compound & symmetry & system & functional & remark & result \\
\hline
amorphous mixed oxide of indium, gallium and zinc in the atomic proportions 1:4:1 & - & O atom (bonded to 1 In and 2 Ga; 2.82 Å from the defect) at an O vacancy holding one H (charge -1; as H on metal; the missing O was bonded to 3 Ga; nearest metals Ga at 1.5 Å, Ga at 2.1 Å, Ga at 2.4 Å, Ga at 3.7 Å and Ga at 3.8 Å) & DFT-r2SCAN & not checked against measurements; a learned potential made the glass; metals trap two of the electrons, and in HSE06 such forms are almost never as stable as charge +1; without the cell's charged background, about 0.2 eV higher per unit of positive charge; with the core hole its sign may differ & initial-state ΔBE(O 1s) vs. the O mean in the defect-free film -0.62 eV; initial-state O 1s core-level shift (CLS) from the same atom's binding energy in the pristine structure -0.32 eV \\
MgO & Fm-3m & B on Mg's site next to Na on Mg's site, charge -1, spin 1/2, about Cs symmetry, nucleus: Mg with 6 O at 2.05 to 2.13 Å and 1 B at 2.53 Å, 2.53 Å from the atom with the most spin, mean of 2 alike & DFT-HSE06 & - & ²⁵Mg quadrupolar coupling constant C$_{Q}$ -1.63 MHz; η 0.76; Voronoi spin population of the atom 0.007 electrons; local s-channel spin population (PAW-sphere projection) 0.002 electrons; d contribution to the site's PAW-sphere spin magnetisation 0.001 electrons \\